Ta2NbWO8 (tantalum niobium tungsten oxide) (space group C2/m), -2.4% biaxial strain in the (001) plane
functional: PET-OMat-S (machine-learned potential)
total energy per atom referenced to zero strain: 7.157 meV/atom
average in-plane stress (tensile positive): -3.927 GPa

rhombohedral Sb (space group R-3m), +2% biaxial strain in the (0001) plane, other dimensions held
functional: r²SCAN
total energy per atom referenced to zero strain: 9.033 meV/atom
average in-plane stress (tensile positive): 2.249 GPa

CdZnIn4O8 (cadmium zinc indium oxide) (space group F-43m), +2% biaxial strain in the (110) plane, other dimensions held
functional: MACE-MPA-0 (machine-learned potential)
total energy per atom referenced to zero strain: 9.930 meV/atom
average in-plane stress (tensile positive): 5.419 GPa

ordered Sn0.2Si0.8 (space group R-3m), +2.4% biaxial strain in the (10-10) plane, other dimensions held
functional: PBE
total energy per atom referenced to zero strain: 14.30 meV/atom
average in-plane stress (tensile positive): 3.895 GPa

LiAg3 (space group P63/mmc), +3% biaxial strain in the (0001) plane
functional: PET-OMat-S (machine-learned potential)
total energy per atom referenced to zero strain: 9.530 meV/atom
average in-plane stress (tensile positive): 2.801 GPa

NiCoGeSi (space group Pm), +2% biaxial strain in the (001) plane
functional: PET-OMat-S (machine-learned potential)
total energy per atom referenced to zero strain: 7.208 meV/atom
average in-plane stress (tensile positive): 4.441 GPa

CdHgSeTe (space group Pmm2), -2% biaxial strain in the (001) plane
functional: Stillinger-Weber (force field)
total energy per atom referenced to zero strain: 4.818 meV/atom
average in-plane stress (tensile positive): -1.252 GPa

MgGeN2 (space group R3m), +1.5% biaxial strain in the (0001) plane, other dimensions held
functional: MACE-MPA-0 (machine-learned potential)
total energy per atom referenced to zero strain: 5.354 meV/atom
average in-plane stress (tensile positive): 4.430 GPa

ordered Hf0.5Ti0.5O2 (space group Pmmm), -3.6% uniaxial strain along [100]
functional: CHGNet 0.3.0 (machine-learned potential)
total energy per atom referenced to zero strain: 15.43 meV/atom
uniaxial stress σ (positive in tension): -11.52 GPa

MgZnO2 (space group C2/m), +3% biaxial strain in the (001) plane
functional: PET-MAD-S 1.6 (machine-learned potential)
total energy per atom referenced to zero strain: 15.18 meV/atom
average in-plane stress (tensile positive): 7.929 GPa

NaTaN2 (sodium tantalum nitride) (space group R-3m), +1.5% biaxial strain in the (0001) plane
functional: PBEsol
total energy per atom referenced to zero strain: 7.792 meV/atom
average in-plane stress (tensile positive): 7.020 GPa

Fe4Co (space group Fmmm), +4.5% shear strain between [100] and [010]
functional: MEAM (force field)
total energy per atom referenced to zero strain: 9.364 meV/atom
shearing stress: 5.753 GPa

cubic BaTiO3 (space group Pm-3m), -3% biaxial strain in the (001) plane
functional: PBEsol
total energy per atom referenced to zero strain: 27.86 meV/atom
average in-plane stress (tensile positive): -12.45 GPa

zinc blende ZnS (space group F-43m), +2% biaxial strain in the (001) plane, other dimensions held
functional: PET-OMAD-S (machine-learned potential)
total energy per atom referenced to zero strain: 7.569 meV/atom
average in-plane stress (tensile positive): 3.027 GPa

Mg2HgZnO4 (magnesium mercury zinc oxide) (space group P4mm), +1.2% shear strain between [110] and [001]
functional: PET-MAD-S 1.6 (machine-learned potential)
total energy per atom referenced to zero strain: 0.226 meV/atom
shearing stress: 0.506 GPa

MoSSe (space group P-6m2), -0.5% uniaxial strain along [11-20]
functional: GFN1-xTB (tight binding)
total energy per atom referenced to zero strain: 0.192 meV/atom
uniaxial stress σ (positive in tension): -0.642 GPa

AgCuGa2Se4 (silver copper gallium selenide) (space group I-4), -1% biaxial strain in the (001) plane
functional: SevenNet-l3i5 (machine-learned potential)
total energy per atom referenced to zero strain: 0.842 meV/atom
average in-plane stress (tensile positive): -0.559 GPa

CoNiSi4 (cobalt nickel silicide) (space group P4/mmm), +2% biaxial strain in the (001) plane
functional: PET-MAD-S 1.6 (machine-learned potential)
total energy per atom referenced to zero strain: 7.258 meV/atom
average in-plane stress (tensile positive): 4.576 GPa

intermetallic Li3LaBi2 (space group P-3m1), -2% biaxial strain in the (0001) plane
functional: PBEsol
total energy per atom referenced to zero strain: 6.021 meV/atom
average in-plane stress (tensile positive): -1.927 GPa

ScCu2InO4 (scandium copper indium oxide) (space group P-3m1), -1% biaxial strain in the (0001) plane
functional: PBE
total energy per atom referenced to zero strain: 1.672 meV/atom
average in-plane stress (tensile positive): -1.982 GPa

WTiO4 (tungsten titanium oxide) (space group Cmmm), +2% biaxial strain in the (010) plane, other dimensions held
functional: PET-OMat-S (machine-learned potential)
remark: doubtful: it relaxed to a cell whose proportions differ from the given one's by over 8%
total energy per atom referenced to zero strain: 14.76 meV/atom
average in-plane stress (tensile positive): 9.793 GPa

ZnLaSbS (space group P4/nmm), -4.5% biaxial strain in the (100) plane
functional: r2SCAN+rVV10
total energy per atom referenced to zero strain: 14.84 meV/atom
average in-plane stress (tensile positive): -2.264 GPa

sarcopside-type Ni3P2O8 (space group P21/c), +1% uniaxial strain along [010]
functional: PET-OMat-S (machine-learned potential)
total energy per atom referenced to zero strain: 0.609 meV/atom
uniaxial stress σ (positive in tension): 1.783 GPa

ordered In0.5Ga0.5P (space group P3m1), +1.6% biaxial strain in the (0001) plane, other dimensions held
functional: PW91
total energy per atom referenced to zero strain: 5.849 meV/atom
average in-plane stress (tensile positive): 2.309 GPa

MnCoNi2 (space group Pmmm), -2.4% biaxial strain in the (001) plane
functional: MEAM (force field)
remark: not the ground state
total energy per atom referenced to zero strain: 13.41 meV/atom
average in-plane stress (tensile positive): -7.975 GPa

Sb2S3, sheet, -0.8% uniaxial strain along a shortest lattice vector
functional: PBE
total energy per atom referenced to zero strain: 0.495 meV/atom
uniaxial membrane stress (negative in compression): -0.582 N/m

Mo2Ti2ZrHfN6 (space group Pm), +1% biaxial strain in the (001) plane
functional: PET-OMAD-S (machine-learned potential)
total energy per atom referenced to zero strain: 2.300 meV/atom
average in-plane stress (tensile positive): 3.555 GPa

NbP (niobium phosphide) (space group I41md), -2% biaxial strain in the (001) plane
functional: MACE-MPA-0 (machine-learned potential)
total energy per atom referenced to zero strain: 16.59 meV/atom
average in-plane stress (tensile positive): -8.832 GPa

InAlO3 (indium aluminum oxide) (space group Cm), +1% biaxial strain in the (010) plane
functional: MACE-MPA-0 (machine-learned potential)
total energy per atom referenced to zero strain: 1.946 meV/atom
average in-plane stress (tensile positive): 2.613 GPa

BaLiAgGeSe4 (space group I-4), +3% uniaxial strain along [001], other dimensions held
functional: WC
total energy per atom referenced to zero strain: 2.930 meV/atom
uniaxial stress σ (positive in tension): 1.166 GPa

ordered Ge0.25Si0.75 (space group Fmm2), -0.5% uniaxial strain along [001]
functional: PBEsol
total energy per atom referenced to zero strain: 0.136 meV/atom
uniaxial stress σ (positive in tension): -0.413 GPa

CdZnO2 (space group P3m1), -3% uniaxial strain along [0001]
functional: WC
total energy per atom referenced to zero strain: 3.396 meV/atom
uniaxial stress σ (positive in tension): -2.501 GPa